Within r2SCAN, orthorhombic Li$_{2}$MgTeSe$_{4}$ (space group Imma, #74) is found to have a principal component of the electric field gradient at the magnesium site of 0.55 ×10²¹ V/m², a Mg quadrupolar asymmetry parameter η$_{Q}$ of 0.12, a magnitude of the Mg quadrupole coupling constant of 2.63 MHz, a highest ν$_{NQR}$(Mg) of 0.788 MHz, a principal component of the electric field gradient at the tellurium site of -9.46 ×10²¹ V/m² and a Te quadrupolar asymmetry parameter η$_{Q}$ of 0.17.
Within HSE06, orthorhombic La$_{2}$ZnSnS$_{5}$ (space group Cmc2$_{1}$, #36) is found to have a calculated bandgap energy of 1.10 eV.
orthorhombic Cu$_{2}$GaF$_{6}$ (space group Pnnm, #58) was studied in HSE06, where its calculated bandgap energy equals 0.46 eV.
Within r2SCAN, cubic Ti$_{2}$Fe$_{21}$B$_{6}$ (space group Fm-3m, #225) is found to have an intraband plasma frequency of 2.91 eV, an rms Fermi velocity ⟨v_F²⟩^(1/2) of 2.29 ×10⁵ m/s, an interconnect figure of merit ρλ of 18.7 ×10⁻¹⁶ Ω m² and a current spin polarisation P of 78 %.
Within r²SCAN shifted to the HSE06 gap, orthorhombic TbTmMgS$_{4}$ (space group Imma, #74) (remark: 4f levels left out) is found to have a calculated onset energy in excess of the band gap E$_{g}$ of 0.73 eV, a direct absorption onset at α = 10 μm⁻¹ of 3.86 eV, a 589 nm absorption coefficient due to k-conserving transitions of 0.00 per μm and a limiting efficiency of a 0.5-micrometre-thick solar cell based on the direct absorption spectrum of 1.5 %.
Within r2SCAN, tetragonal YMg$_{2}$Rh$_{2}$ (space group P4/mbm, #127) is found to have an enthalpy of formation of -0.53 eV/atom.
Within r2SCAN, orthorhombic ZrNbO$_{4}$ (space group Cmmm, #65) is found to have an E_above_hull of 105 meV per atom, an E$_{coh}$ per atom of 7.08 eV/atom and a ρ of 5.52 g/cc.
BaSrOTe (space group Cmcm) was studied in r²SCAN+rVV10, where its valence-band separation E$_{v1}$ − E$_{v2}$ equals 0.38 eV.
Within r2SCAN, HoRu2Ge2 (space group I4/mmm) is found to have a bulk elastic modulus of 151 GPa.
Within r2SCAN, tetragonal Ti$_{4}$NiZn$_{5}$ (space group P4/mmm, #123) is found to have an imaginary dielectric function ε$_{2}$ (interband only) at 3 eV of 15 and an imaginary dielectric function ε$_{2}$ (interband only) at 5 eV of 6.0.
tetragonal Cu$_{3}$PS$_{4}$ (space group I-42m, #121) was studied in HSE06, where its calculated minimum vertical gap between the valence and conduction bands equals 2.27 eV and its calculated band gap with SOC equals 2.10 eV.
Within r2SCAN, tetragonal YNiRhGa$_{2}$ (space group P4/nmm, #129) is found to have a per-atom electron population of the occupied Y(4d) states of 1.9, an occupied Y 4d band centre relative to E$_{F}$ of -2.66 eV, a per-atom electron population of the occupied Ni(3d) states of 8.9, an occupied Ni 3d band centre relative to E$_{F}$ of -1.94 eV, a per-atom electron population of the occupied Rh(4d) states of 8.4 and an occupied Rh 4d band centre relative to E$_{F}$ of -2.53 eV.
orthorhombic FrGdCdSe$_{3}$ (space group Cmcm, #63) was studied in r²SCAN+rVV10, where its magnitude of the Gd spin magnetic moment with spin-orbit coupling equals 6.96 μB.
Mg5Pd2ZnIn2 (space group P4/mbm) was studied in r2SCAN, where its volume equals 19.5 Å3/atom.
Within r2SCAN, monoclinic Ca$_{2}$SbO$_{2}$Se$_{2}$ (space group C2/m, #12) is found to have a principal component of the electric field gradient at the selenium site of -23.5 ×10²¹ V/m² and a Se quadrupolar asymmetry parameter η$_{Q}$ of 0.47.
Within r2SCAN, ScCu (space group Pnma) is found to have an intraband plasma frequency of 3.16 eV, an rms Fermi velocity ⟨v_F²⟩^(1/2) of 2.97 ×10⁵ m/s, an interconnect figure of merit ρλ of 16.2 ×10⁻¹⁶ Ω m², a lowest free-carrier plasma energy of 2.29 eV, a largest principal value of ω$_{p}$ of 3.65 eV and a resistivity × MFP along the best axis of 12.3 ×10⁻¹⁶ Ω m².
Within r2SCAN, tetragonal Ti$_{2}$Ta$_{2}$Co (space group I4/mmm, #139) is found to have an imaginary dielectric function ε$_{2}$ (interband only) at 3 eV of 17 and an imaginary dielectric function ε$_{2}$ (interband only) at 5 eV of 11.
Within r2SCAN, trigonal Ta$_{10}$Ga$_{6}$C (space group P-31m, #162) is found to have a N(E$_{F}$) of 0.53 per eV per atom.
orthorhombic Pd$_{2}$Cu$_{3}$Zn$_{3}$ (space group Pmmm, #47) was studied in r2SCAN, where its per-atom electron population of the occupied Pd(4d) states equals 9.5, its occupied Pd 4d band centre relative to E$_{F}$ equals -3.59 eV, its per-atom electron population of the occupied Cu(3d) states equals 9.8, its occupied Cu 3d band centre relative to E$_{F}$ equals -3.09 eV, its per-atom electron population of the occupied Zn(3d) states equals 10 and its occupied Zn 3d band centre relative to E$_{F}$ equals -7.72 eV.
tetragonal NiPd$_{5}$Pt$_{2}$ (space group I4/mmm, #139) was studied in r2SCAN, where its magnitude of the Ni spin magnetic moment with spin-orbit coupling equals 1.24 μB, its magnitude of the Pd spin magnetic moment with spin-orbit coupling equals 0.29 μB, its magnitude of the Pt spin magnetic moment with spin-orbit coupling equals 0.21 μB and its total spin moment (SOC included) equals 2.99 μB per formula unit.
colusite Cu$_{13}$Ge$_{3}$MoS$_{16}$ was studied in r2SCAN, where its N(E$_{F}$) equals 0.30 per eV per atom.
Ca4GaSi3 (space group Pmm2) was studied in r2SCAN, where its ε$_{1}$ at 633 nm equals 7.7 and its absorptive part ε$_{2}$ of the complex permittivity for 633 nm light equals 13.
Sc2RhAg (space group P4/mmm) was studied in r2SCAN (remark: metallic, and in good metals electrons carry most of the heat), where its bulk modulus divided by modulus of rigidity equals 4.03, its speed of longitudinal sound waves equals 4.62 km s⁻¹, its shear wave velocity equals 1.99 km s⁻¹, its mean sound speed equals 2.25 km s⁻¹, its Debye temperature equals 255 K and its minimum lattice contribution to the thermal conductivity equals 0.69 W m-1 K-1.
Within r2SCAN, cubic LaRh$_{4}$Sn (space group F-43m, #216) is found to have an ε$_{1}$ at 633 nm of -19 and an absorptive part ε$_{2}$ of the complex permittivity for 633 nm light of 29.